Computed values

HSE06 ΔSCF on r2SCAN+rVV10 geometries predicts that a surface Zr atom (bonded to 6 O, and to O of the adsorbate; 1.5 Å below the adsorbate-free surface's top heavy atom; one of 2 alike) beside intact adsorbed RuO4 on hydroxylated (-111) face of monoclinic-phase ZrO$_2$ bearing 4.5 bridging OH groups per square nanometer (0.75 nm⁻² coverage) (remark: its lab check passed, but had no case like this; a bond of the surface opens; less sure for a transition metal in a compound) has a ΔE$_B$(Zr 3d5/2) relative to the substrate line of -0.02 eV.

r2SCAN ΔSCF on r2SCAN+rVV10 geometries predicts that a Zr atom (bonded to 4 Cl, and to 2 O of the surface) of intact adsorbed ZrCl4 on (101) face of alpha-cristobalite SiO$_2$ carrying 4.9 hydroxyls per square nanometre as single silanols (0.61 nm⁻² coverage) (remark: not checked against measurements; less sure for a transition metal in a compound) has a Zr 3d5/2 BE shift from Zr with 4 bonded Cl neighbors in ZrCl$_4$ vapor of -1.20 eV, an initial-state part of BE(Zr 3d5/2) − BE(3d5/2 of Zr bonded to 4 Cl in ZrCl$_4$ gas) of -0.48 eV and a final-state relaxation contribution to the Zr 3d5/2 chemical shift from zirconium bonded to 4 chlorine atoms in the free ZrCl$_4$ molecule of -0.72 eV.